Computed values

Formula & Case & Method & Result \\
\hline
[GaCl4]⁻(aq) & tetrahedral, spin multiplicity 1 & ωB97M-V/SMD//B3LYP-D4 with no outer waters & Wiberg bond order of the Ga–Cl bond 0.79 \\
GaCl2(H2O)4⁺ (aq) & oct., spin mult. 1 & ωB97M-V/SMD//B3LYP-D4 with no outer waters & Wiberg bond order of the Ga–Cl bond 0.73; Wiberg bond index for Ga–O(aqua) 0.35 \\